Simulation summary

MACE-MPA-0 (machine-learned potential) predicts that monoclinic Ga2InN3 (space group #8) has a formation energy of -0.30 eV/atom.